When ordered AlSb$_{0.25}$As$_{0.75}$ in No. 215 (+1.5% biaxial (001) strain at constant perpendicular cell length) is calculated with LDA+SOC, the elastic strain energy is 5.046 meV atom⁻¹ and the mean in-plane stress (negative in compression) is 2.197 GPa. When InSb-I ((001) plane strained biaxially by +3%) is calculated with GGA-PBE, the elastic strain energy is 10.20 meV atom⁻¹ and the mean in-plane stress (negative in compression) is 1.477 GPa. We ran PET-OMat-S (machine-learned potential) on WTi4C5 in R-3m (-2.25% biaxial strain in the (0001) plane, other dimensions held) and found that its elastic strain energy is 21.74 meV atom⁻¹ and its mean in-plane stress (negative in compression) is -15.91 GPa. We ran revPBE on Ni$_3$Cu$_5$ in No. 10 ((010) plane strained biaxially by +1.5%) and found that its elastic strain energy is 4.537 meV atom⁻¹ and its mean in-plane stress (negative in compression) is 3.922 GPa.